Simulation summary

| Crystal | Space group | Method | Remark | Alloy formation enthalpy from the P4/mmm parent compounds ZrPtPd2 and TiPtPd2 [meV atom⁻¹] |
|---|---|---|---|---|
| Zr3TiPt4Pd8 | I4/mmm | WC | doubtful: it includes the strain energy of another functional's geometry | 3.129 |